First-principles data

[r2SCAN] fcc Ir Σ11 (113)[1-10] symmetric tilt grain boundary containing B solute, substitutional at the most open Ir site, one solute per 0.86 nm² (remark: this method missed its lab check; the solute relaxes over 1 Å off that site): energy of the segregated solute minus that of the solute on an interstitial site in bulk Ir = -0.03 eV